[DFT (LDA)] rhombohedral FeInO₃ (R3c, No. 161), ferromagnetic: lattice parameter a = 5.165 Å, cell parameter along the c axis = 12.77 Å, calculated density = 7.385 g/cm³, mean distance to the closest neighbouring atom = 1.932 Å